reaction Ir(hfac)(CO)2* + O* → Ir(CO)2* + CF3C(O)2CHC(CF3)O* on Ir(211), hfac: hexafluoroacetylacetonate / harmonic transition-state theory on optB88-vdW//rev-vdW-DF2 (remark: the same calculation in rev-vdW-DF2 missed its lab check on barriers; the path may rise further; only an estimate, as no saddle converged) / log10(kf/s⁻¹) at 200 °C, per site at unit coverages: -4.3 / log10(kf/s⁻¹) at 300 °C, per site at unit coverages: -1.1 / log10(kf/s⁻¹) at 400 °C, per site at unit coverages: 1.1 / log10 of the reverse rate constant in s⁻¹ at 300 °C, per site at unit coverages: 2.5
reaction TaCl4(NSi2H6)(g) + e⁻ → TaCl3(NSi2H6)⁺(g) + Cl(g) + 2e⁻ / PBE0-D3(BJ)//ωB97X-D3(BJ) (remark: not checked against measurements) / minimum energy thermochemically required for the reaction at 0 K: 10.25 eV